RuZr2Ge2 (P4/mbm) was studied in PBEsol+DMFT, where its long-time d-shell moment in the paramagnet (maximum over sites) equals 0.054 μ_B, its largest instantaneous d-electron local moment equals 1.490 μ_B and its quasiparticle mass enhancement factor m*/m_b equals 1.052.

Within PBEsol+DMFT, Al3NiLu3Ge2 (P-62m) is found to have a long-time d-shell moment in the paramagnet (maximum over sites) of 0.069 μ_B, a largest instantaneous d-electron local moment of 1.000 μ_B and a quasiparticle mass enhancement factor m*/m_b of 1.050.

In2GaFe5 (P4/mmm) was studied in PBEsol+DMFT, where its long-time d-shell moment in the paramagnet (maximum over sites) equals 2.658 μ_B and its largest instantaneous d-electron local moment equals 2.833 μ_B.

Within PBEsol+DMFT, RhRb3O4 (I4/mmm) (-2% strain applied along the [100] axis) (remark: doubtful: the differences between the cells may be largely numerical noise or rounding) is found to have a long-time d-shell moment in the paramagnet (maximum over sites) of 0.454 μ_B.

Within PBEsol+DMFT, Fe8Pd2CoMn (I4mm) is found to have a long-time d-shell moment in the paramagnet (maximum over sites) of 3.692 μ_B and a largest instantaneous d-electron local moment of 3.826 μ_B.

CrV2S4Se2 (P3m1) was studied in PBEsol+DMFT, where its long-time d-shell moment in the paramagnet (maximum over sites) equals 0.475 μ_B, its largest instantaneous d-electron local moment equals 2.024 μ_B and its quasiparticle mass enhancement factor m*/m_b equals 1.482.

Within PBEsol+DMFT, CoVBaP2 (I-4m2) (at the lattice parameters of SrVCoP2) is found to have a long-time d-shell moment in the paramagnet (maximum over sites) of 0.535 μ_B, a largest instantaneous d-electron local moment of 1.931 μ_B and a quasiparticle mass enhancement factor m*/m_b of 1.489.

Within PBEsol+DMFT, VPd4Au3 (Fmmm) (-3% biaxial strain in the (001) plane, other dimensions held) is found to have a long-time d-shell moment in the paramagnet (maximum over sites) of 1.947 μ_B, a largest instantaneous d-electron local moment of 2.543 μ_B and a quasiparticle mass enhancement factor m*/m_b of 2.534.

Ni12PdFe3 (P4/mmm) ([001]–[110] shear strain: +4.5%) was studied in PBEsol+DMFT, where its long-time d-shell moment in the paramagnet (maximum over sites) equals 2.533 μ_B and its largest instantaneous d-electron local moment equals 2.754 μ_B.

CoTaS2 (P21/c) (external pressure of 6 GPa) was studied in PBEsol+DMFT, where its long-time d-shell moment in the paramagnet (maximum over sites) equals 0.329 μ_B, its largest instantaneous d-electron local moment equals 1.444 μ_B and its quasiparticle mass enhancement factor m*/m_b equals 1.443.

tistarite (Ti2O3) (uniaxially strained by +3% along [1-100], zero transverse strain) was studied in PBEsol+DMFT, where its long-time d-shell moment in the paramagnet (maximum over sites) equals 0.178 μ_B, its largest instantaneous d-electron local moment equals 1.325 μ_B and its quasiparticle mass enhancement factor m*/m_b equals 1.379.

CrZn2S4 (Aem2) was studied in PBEsol+DMFT, where its long-time d-shell moment in the paramagnet (maximum over sites) equals 2.059 μ_B and its largest instantaneous d-electron local moment equals 2.601 μ_B.